Computed values

At the r2SCAN on r2SCAN+rVV10 geometries level, a surface O atom (bonded to H and Hf, and to Hf of the adsorbate; 0.3 Å above the adsorbate-free surface's top heavy atom) beside the adsorbed product of the step O-HfI3* + H2O → O-HfI2(OH)* + HI (earlier: HfI4 binds at O-H and loses I as HI) on surface-hydroxylated m-HfO2(-111) (2.3 OH_t and 2.3 OH_br per nm²) (surface concentration Γ = 0.76 nm⁻²) (remark: the product may have lower forms) shows an initial-state Bader charge of O (no core hole) of -1.30 e and a Bader charge of O with the core hole (hole charge included) of -0.82 e.
At the r2SCAN meta-GGA level, the Ge–N complex (Ge_Si–N_O) in α-quartz silica (defect charge of -1) shows a net atomic charge from Bader analysis for one O atom 3.3 Å from the center of the defect of -1.64 e, a net atomic charge from Bader analysis for one O atom 3.4 Å from the center of the defect of -1.64 e, a net atomic charge from Bader analysis for one Si atom 3.5 Å from the center of the defect of 3.25 e, a net atomic charge from Bader analysis for one Si atom 3.6 Å from the center of the defect of 3.25 e, a net atomic charge from Bader analysis for one O atom 3.7 Å from the center of the defect of -1.63 e and a net atomic charge from Bader analysis for one Si atom 3.7 Å from the center of the defect of 3.26 e.